slab model of the orthorhombic Pca21 ZrO2 (110) surface (free-standing, 8 cation layers), polar axis c, at +3% biaxial strain, bare; one-shot HSE06 on r2SCAN+rVV10 orbitals and geometries (remark: not checked against measurements); surface formation energy (mean of both faces, relative to the equally strained crystal): 1.39 J/m2; ΔE vs. unstrained bulk m-phase (P21/c): 566.9 meV per cation; energy of the equally strained parent crystal relative to the unstrained bulk monoclinic (P21/c) phase: 138.1 meV per cation
single gas-phase pair of neutral Ge and Mo atoms, lowest electronic state found, classical scattering by the repulsive part of the potential, by centre-of-mass energy; scalar-relativistic MP2 (remark: not checked against measurements); diffusion cross section at 100 eV: 4.35 Å²; diffusion cross section at 300 eV: 2.70 Å²; diffusion cross section at 1000 eV: 1.46 Å²
aqueous reaction Si(OH)2F-OH + H3PO4 (Si-O bond cleavage), 3 further explicit waters, etchant at 1 mol/L, associative path; ωB97M-V/SMD//B3LYP-D4 (remark: this method missed its lab check; the change with temperature is unreliable); Gibbs free energy barrier at 80 °C (largest rise from the reactants or any preceding minimum): 53.0 kJ/mol; log10 of the pseudo-first-order Eyring rate constant per bond in s⁻¹ at 80 °C and 1 mol/L etchant: 5.0; Gibbs free energy barrier at 160 °C (largest rise from the reactants or any preceding minimum): 69.6 kJ/mol; log10 of the pseudo-first-order Eyring rate constant per bond in s⁻¹ at 160 °C and 1 mol/L etchant: 4.6
aqueous-phase H2O2 oxidation of the Si-Si bond in Si(OH)F-Si on a silicon (100) surface modeled by an edge of a ten-atom silicon cage with H termination, 3 further explicit waters, etchant at 1 mol/L, multistep oxidation; PBE0-D3(BJ)/SMD//B3LYP-D4 (remark: this method missed its lab check); Gibbs free energy barrier at 25 °C (largest rise from the reactants or any preceding minimum): 60.3 kJ/mol; log10 of the pseudo-first-order Eyring rate constant per bond in s⁻¹ at 25 °C and 1 mol/L etchant: 2.2
O-vacancy defect near the Hf0.5Zr0.5O2(100) (orthorhombic)/SiO2 (amorphous) interface, 5.0 Å into the amorphous SiO2 from interface 1, total charge 0, reaction: Si-Si + a free H atom → Si• + H-Si, or a bridge of H; r2SCAN+rVV10 (remark: one path at one site in one model; may include a change elsewhere in the stack; the start is hardly a minimum; not checked against measurements); activation barrier in the forward direction: 0.00 eV; reaction energy, ΔE: -1.53 eV
P-3m1 Pt2Al3(01-12) under a thin melt-quenched TiN layer, layer of 44 atoms per nm², mean of 2 samples, 151 Å² surface cell; DFT-r2SCAN (remark: not checked against measurements; a learned potential made the layer; so thin a layer can crystallize, which makes the result depend on the cell); fraction of reflected electrons with conserved in-plane wavevector: 0.50; fraction of electrons reflected into a different band: 0.57
the gas-phase reaction ZnH(OEt) → Zn + EtOH; ωB97M-V//PBE0-D3(BJ) (remark: not checked against measurements); reaction enthalpy ΔHr at T = 298 K: 23.5 kJ/mol; Gibbs energy change on reaction at 298 K and 1 bar: -7 kJ/mol; Gibbs energy change on reaction at 500 K and 1 bar: -28 kJ/mol; Gibbs energy change on reaction at 700 K and 1 bar: -50 kJ/mol
hydroxyl-covered monoclinic HfO2(-111) with OH densities of 2.3 nm⁻² (terminal) and 2.3 nm⁻² (bridging), surface Hf atom (bonded to 6 O, and to O of the adsorbate; 1.5 Å below the adsorbate-free surface's top heavy atom) beside intact adsorbed Hf(MeCp)2Me(OMe), coverage 0.76 per nm²; PBEsol ΔSCF on r2SCAN+rVV10 geometries (remark: its lab check passed, but had no case like this; its calibration, in a metal, may not carry over; less sure for a transition metal in a compound); binding energy Eb of the hafnium 4f7/2 level with respect to the vacuum level of the surface without adsorbates (calibrated to one measured line): 21.04 eV
the aqueous cleavage of the Sn-O bond of Sn(OH)3-OSi(OH)3 (a cluster model of a silicate of Sn) by HF2⁻, 3 further explicit waters, etchant at 1 mol/L, a path on which the metal first binds the new group; ωB97M-V/SMD//B3LYP-D4 (remark: this method missed its lab check; the change with temperature is unreliable; the metal has fewer neighbors than in many solids, so may react far more easily than its film; the metal may hold too few waters; ωB97M-V's barriers on metals are below measured ones; forms with a further bridge, which can be much lower, were left out); Gibbs free energy barrier at 80 °C (largest rise from the reactants or any preceding minimum): 53.0 kJ/mol; log10 of the pseudo-first-order Eyring rate constant per bond in s⁻¹ at 80 °C and 1 mol/L etchant: 5.0
CuAu-I ordered In0.5Ga0.5As, defect pair of Si at the In position and a vacant Ga site, an ordered alloy, in its lowest form at each charge; DFT-HSE06 (remark: not checked against measurements); defect relaxation volume for q = 0: -22.0 Å³; biaxial strain coefficient of the formation energy, (001) plane, tensile strain positive, charge state q = 0: 40 meV/%; min. dE_f/dε over orientations (uniaxial stress ∥ [100], tetragonal cell, tensile ε > 0, q = 0): 7 meV/%; max. dE_f/dε over orientations (uniaxial stress ∥ [100], tetragonal cell, tensile ε > 0, q = 0): 32 meV/%
amorphous oxide with a metal composition of In:Ga:Zn = 2:3:1, O atom (neighbours Ga at 1.87 Å (which has 4 O), In at 2.09 Å (4 O), In at 2.14 Å (5 O); 2.57 Å from the defect) at an O vacancy holding one H (charge 0; as H on metal; the missing O was bonded to 2 In, 1 Ga and 1 Zn; nearest metals In at 1.9 Å, In at 2.0 Å, In at 2.6 Å, In at 2.8 Å and Ga at 3.4 Å); LAK on r2SCAN geometries (remark: not checked against measurements; a learned potential made the glass; this form is never the stable one in HSE06); isotropic component of the ¹⁷O hyperfine tensor: -64.1 MHz; principal ¹⁷O hyperfine coupling constant of smallest magnitude: -50.5 MHz; ¹⁷O hyperfine coupling Ayy (intermediate-magnitude principal value): -50.9 MHz; ¹⁷O hyperfine principal value (largest in magnitude): -90.9 MHz
amorphous InGaZnO4 with 6.9 OH per nm², bis(ethylcyclopentadienyl)ruthenium adsorbed on a full inhibitor layer of butanethiol (bound by BuSH + OH* → C4H9S* + H2O; 5.2 per nm²), less one molecule per cell,, 1.16 nm² cell; rev-vdW-DF2//r2SCAN+rVV10 (remark: not checked against measurements; one patch of a glass that a learned potential made; the slab has a lower form); non-dissociative adsorption energy (negative if bound): -0.65 eV
cubic NiAl (Pm-3m), W at the Al position, rich limits set by the pure elements or spontaneous vacancies, ignoring other compounds; optB86b-vdW on r2SCAN geometries (remark: not checked against measurements); W impurity formation energy in the Ni-rich limit, referenced to bulk W: 1.02 eV; W impurity formation energy in the Al-rich limit, referenced to bulk W: 2.08 eV
the reaction Al(acac)(CH3)2* → Al(CH3)2* + acac* on Mo(110), acac: acetylacetonate; rev-vdW-DF2 (remark: this method missed its lab check); activation barrier relative to the adsorbed reactant: 0.40 eV; ETS relative to the gas-phase reactant: -2.58 eV
gas-phase electron–MoF3Cl3 collision process yielding the MoF2Cl3⁺ fragment ion, a neutral F atom and 2 free electrons; PBE0-D3(BJ)//ωB97X-D3(BJ) (remark: not checked against measurements); thermochemical threshold at 0 K: 12.27 eV
3C-SiC, Sc at the Si position, charge -1; DFT-PBEsol (remark: from a small supercell, whose images affect the defect strongly); diagonal element of the isotropic on-site force-constant matrix of Sc: 20.0 eV/Å²
α-Al2O3 (R-3c), N in an interstitial position, charge -3, no free-carrier scattering, 1e20 defects/cm³; PBEsol (partly with r2SCAN force constants) + T-matrix and Boltzmann transport (remark: the same calculation in r2SCAN missed its lab check on dopants that give free carriers; the defect's scattering is probably a little low); average phonon-defect scattering rate at 2 THz: 0.94 ns⁻¹; average phonon-defect scattering rate at 3 THz: 6.0 ns⁻¹; average phonon-defect scattering rate at 4 THz: 36 ns⁻¹; average phonon-defect scattering rate at 6 THz: 270 ns⁻¹; average phonon-defect scattering rate at 8 THz: 230 ns⁻¹; average phonon-defect scattering rate at 12 THz: 260 ns⁻¹
Ca2Pd3Sb4 (I4/mmm), r2SCAN structure; r2SCAN + Boltzmann transport with a constant relaxation time (remark: this method missed its lab check on Hall coefficients for a constant mean free path; a component's sign depends on the scattering that is assumed; may not be converged; so anisotropic that a polycrystal's value can lie far from the mean); low-field Hall coefficient R0 for H ∥ a at T = 295 K: 2.08 ×10⁻¹⁰ m³/C; low-field ordinary RH (295 K, H ∥ c): -3.06 ×10⁻¹⁰ m³/C; orientation-averaged normal Hall coefficient at 295 K (low field, negative for n-type conduction): 0.366 ×10⁻¹⁰ m³/C
hexagonal Si3N4 (P63/m), β-Si3N4-type structure, in compression along [2-1-10], other stresses relaxed; DFT-r2SCAN; relative volume change at 0.8% compressive strain: -0.4 %; relative volume change at 2% compressive strain: -0.9 %; relative volume change at 4% compressive strain: -1.9 %; relative volume change at 6% compressive strain: -2.8 %; relative volume change at 8% compressive strain: -3.8 %; relative volume change at 10% compressive strain: -4.8 %
gas-phase bond fission of BH(OH2) yielding B(OH2) + H; B2GP-PLYP-D3(BJ)//ωB97X-D3(BJ) (remark: not checked against measurements; a structure keeps a stray imaginary mode; the neutral has a lower form); D_0: 3.53 eV
AlF3 adsorbed on the (110) facet of Al3Ti with Al as the terminating layer; optB88-vdW//rev-vdW-DF2 (remark: the same calculation in rev-vdW-DF2 missed its lab check on binding energies); harmonic-oscillator adsorption free energy at 10 Pa, 200 °C: -0.90 eV; harmonic-oscillator adsorption free energy at 10 Pa, 300 °C: -0.65 eV; harmonic-oscillator adsorption free energy at 10 Pa, 400 °C: -0.40 eV
cubic Mo3Al (Pm-3n), vacant Mo site; r2SCAN + dilute-defect thermodynamics with r2SCAN vibrations (remark: this method missed its lab check on diffusion in compounds); log10 of the equilibrium defect site fraction (per lattice site) at 400 °C, on-stoichiometry: -22.9; log₁₀ of the thermal-equilibrium defect concentration per lattice site at 400 °C for an 0.2 at.% Al excess: -21.2; log₁₀ of the thermal-equilibrium defect concentration per lattice site at 400 °C for an 0.2 at.% Mo excess: -24.5
SbMe3 adsorbed on α-cristobalite SiO2(101) with 4.9 single silanols per nm², coverage 0.61 per nm², intact; r2SCAN+rVV10; shortest nonbonded Sb···H distance between adsorbate Sb and surface H: 2.69 Å; largest Sb-C bond length change upon adsorption: -0.012 Å
clean RuAl(110), surface Al atom (bonded to 6 Ru and 3 Al, and to 2 C and Co of the adsorbate; 0.2 Å below the adsorbate-free surface's top heavy atom) beside intact adsorbed dicobalt hexacarbonyl tert-butylacetylene, coverage 1.00 per nm²; r2SCAN ΔSCF on r2SCAN+rVV10 geometries (remark: its lab check passed, but had no case like this; at best metastable, as a reacted form is lower); Al 2p3/2 binding energy shift relative to the substrate peak: 0.70 eV; initial-state contribution to the Al 2p3/2 core-level shift relative to the substrate peak: 0.71 eV; Al 2p3/2 XPS shift due to final-state effects, measured from the substrate's own peak: -0.01 eV
Cu (111), bare, tetrakis(dimethylamido)hafnium adsorbed on a full inhibitor layer of butyl(dimethylamino)dimethylsilane (bound by SiMe2(nBu)(NMe2) → SiC8H20N* + ½ H2; 1.3 per nm²), less one molecule per cell,, 1.48 nm² cell; r2SCAN+rVV10 (remark: not checked against measurements); non-dissociative adsorption energy (negative if bound): -1.49 eV
glassy AlOF, reaction Al* + F* + HI(g) → AlI* + HF(g) at a top Al atom (originally bonded to 4 F and 2 O), in a rebuilt form of the surface, 1.39 nm² cell; ωB97M-V//r2SCAN+rVV10 (remark: not checked against measurements; one site of one small amorphous model); reaction energy for uptake of the ligand: 0.25 eV
reaction H2O + GeH(OH)2(GeH3) → H2 + Ge(OH)3(GeH3) in aqueous solution, undissociated molecules at 1 mol/L in pure water, no explicit solvent; LC-ωPBE-D3(BJ)/SMD//B3LYP-D4 (remark: checked against only a few measurements); ΔrG(25 °C): -21.9 kJ/mol
gaseous CClBrI, name: bromochloroiodomethyl radical; binary-encounter-Bethe (BEB) theory on Hartree-Fock orbitals with an ωB97M-V threshold (remark: not checked against measurements); electron-impact ionization rate constant (Maxwellian EEDF, Te = 2 eV): 5.6e-16 m³/s; electron-impact ionization rate constant (Maxwellian EEDF, Te = 3 eV): 3.9e-15 m³/s; electron-impact ionization rate constant (Maxwellian EEDF, Te = 5 eV): 2.3e-14 m³/s; electron-impact ionization rate constant (Maxwellian EEDF, Te = 10 eV): 1.1e-13 m³/s
orthorhombic TiSi2 (Fddd), In diffusion via vacancies, on Si's site, paired with a vacancy of Si, axes a < b < c; DFT-r2SCAN (remark: not checked against measurements; activation energies built on it missed their lab check); barrier to migration parallel to the (001) plane: 0.89 eV; Em (3D), upper bound: 1.11 eV; E_saddle,max (solute hops) − E_min (solute–vacancy pair): 0.89 eV
MoF2(a) → MoF(a) + F(a) on the Si-terminated (110) face of Mo3Si; RPBE//rev-vdW-DF2; activation barrier relative to the adsorbed reactant: 0.09 eV
reaction MoH(Cp)* → MoH* + (Cp)* on Si-terminated hexagonal MoSi2(10-11); r2SCAN+rVV10//rev-vdW-DF2 (remark: this method puts whole depositions too far uphill); ΔE_rxn (species adsorbed separately): 2.45 eV
amorphous InZnO_x (In/Zn = 1/5), Zn atom (bonded to 4 O at 1.95 to 2.00 Å) (the higher in coupling of 2 such), defect-free, quenched sample 1; LAK on r2SCAN geometries (remark: such values missed their lab check; a learned potential made the glass); ⁶⁷Zn NQCC (C_Q): 14.4 MHz